Calculations on gaseous SiH3Me with PBE0-D3(BJ) yield a Si-H bond length (central atom to ligand) of 1.487 Å, a Si-C bond length (central atom to ligand) of 1.870 Å, an intrinsic atomic orbital partial charge on the central silicon of 0.65 e and a net Bader charge on the Si center of 2.72 e.